crystal  system  theory  remark  shortest bond from adsorbate Br to surface Si [Å]
atomic Br adsorbed on Si(100)-(2×1), with one Cl on each dimer atom  coverage 0.85 per nm²  r2SCAN+rVV10  a bond of the surface opens  2.25